Calculated properties

Calculations on the neutral Pt vacancy (V_Pt) (site 1 of 2) in Ta2TiPt2Se10 (space group P1) (30-atom cell, from the pure elements) with MACE-MPA-0 (machine-learned potential) (remark: doubtful: it includes the strain energy of another functional's geometry) yield a formation energy of 2.45 eV.

With r2SCAN+SOC, we obtain for a neutral Zr vacancy (next to 2 Y and 10 Zr) in YZr11 (space group P6/mmm) (36-atom cell, Zr-rich) (remark: doubtful: it includes the strain energy of another functional's geometry) a formation energy of 2.40 eV.

With DFT-r2SCAN, we obtain for neutral Ta on the Mo site (Ta_Mo) in Ta7Mo (space group P2/m) (32-atom cell, Ta-rich) a formation energy of -0.05 eV.

With MACE-MPA-0 (machine-learned potential), we obtain for the neutral Zn vacancy (V_Zn) (next to 4 Rh and 4 Zn) in Sr2Rh5Zn5 (space group Pmmm) (24-atom cell, from the pure elements) a formation energy of 1.64 eV.

Calculations on a neutral Hf vacancy (site 3 of 3) in Hf5TaRu6 (space group Immm) (24-atom cell, from the pure elements) with optB88-vdW (remark: doubtful: it includes the strain energy of another functional's geometry) yield a formation energy of 3.01 eV.

Calculations on the neutral In vacancy (V_In) in Sc4InS2 (space group Cmcm) (28-atom cell, from the pure elements) with PET-OMat-S (machine-learned potential) yield a formation energy of 2.15 eV.

Calculations on a neutral Y-on-La antisite (next to 8 La and 4 Y) in MgLa2Y (space group P4mm) (32-atom cell, from the pure elements) with DFT-r2SCAN yield a formation energy of 0.07 eV.

With r2SCAN+D3(BJ), we obtain for the neutral H vacancy (V_H) in TaSe2H (space group R3m) (28-atom cell, from the pure elements) a formation energy of 0.50 eV.

Calculations on the neutral Al vacancy (V_Al) in Co2NiCuAl4 (space group P4/mmm) (32-atom cell, from the pure elements) with DFT-PBEsol yield a formation energy of 2.62 eV.

With DFT-r2SCAN, we obtain for the neutral Zn vacancy (V_Zn) in ZrTiZn4 (space group F-43m) (24-atom cell, from the pure elements) a formation energy of 1.82 eV.

With DFT-r2SCAN, we obtain for a neutral Ca vacancy (8-fold site) in Ca3Cu2O4Br2 (space group I4/mmm) (33-atom cell, from the pure elements) (remark: doubtful: it includes the strain energy of another functional's geometry) a formation energy of 6.98 eV.

With DFT-PBEsol, we obtain for a neutral Cu vacancy (site 3 of 3) in AuCu6Sn5 (space group P-6m2) (36-atom cell, from the pure elements) a formation energy of 0.25 eV.